Formula & Symmetry & Case & Functional & Remark & Result \\
\hline
LaRhIn2 & Cmcm, No. 63 & - & WC & - & density of states within about 0.2 eV of the Fermi level 0.456 states/eV per atom \\
ZrMoN & P31m, No. 157 & - & vdW-DF-C09 & - & density of states within about 0.2 eV of the Fermi level 0.372 states/eV per atom \\
Pt6InGe & P4/mmm & - & MVS & - & density of states within about 0.2 eV of the Fermi level 0.505 states/eV per atom \\
ScZrMo4 & F-43m, No. 216 & - & WC & - & density of states within about 0.2 eV of the Fermi level 0.756 states/eV per atom \\
CoZn2Al6 & P-62m, No. 189 & - & HSE & - & density of states within about 0.2 eV of the Fermi level 0.306 states/eV per atom \\
CsCl-type CoSi & Pm-3m & -1.5% biaxial strain in the (001) plane & rSCAN & - & density of states within about 0.2 eV of the Fermi level 0.465 states/eV per atom; mean Fermi velocity 3.181 10⁵ m/s; spin polarisation near the Fermi level -58.07 %; largest spin moment on one atom 0.899 μB \\
TiPdTe4 & P-3m1 & on the lattice of PtPdTe4 & rSCAN & doubtful: the average over energy may be far from the value at the Fermi level itself, and can even change the other way & density of states within about 0.2 eV of the Fermi level 0.501 states/eV per atom \\
Cu2In & P4/nmm, No. 129 & - & MS1 & - & density of states within about 0.2 eV of the Fermi level 0.364 states/eV per atom \\
CoPt8 & I4/mmm & at 10 GPa & HSEsol & - & density of states within about 0.2 eV of the Fermi level 0.605 states/eV per atom; spin polarisation near the Fermi level 3.61 %; largest spin moment on one atom 2.460 μB \\
Ba2PtAl2 & R-3m, No. 166 & - & r²SCAN & - & density of states within about 0.2 eV of the Fermi level 1.000 states/eV per atom; Drude plasma energy (mean over directions) 3.412 eV; Drude plasma energy (in the basal plane) 3.769 eV; Drude plasma energy (along c) 2.549 eV; resistivity times mean free path, ρλ (mean over directions) 15.72 10⁻¹⁶ Ω m²; resistivity times mean free path, ρλ (in the basal plane) 13.67 10⁻¹⁶ Ω m² \\
ordered Sb1.5P1.5AsAl & Imm2, No. 44 & - & MS2 & - & density of states within about 0.2 eV of the Fermi level 0.279 states/eV per atom \\
AlGa3NAs3 & Pm, No. 6 & - & GGA-PBEsol & - & density of states within about 0.2 eV of the Fermi level 0.040 states/eV per atom \\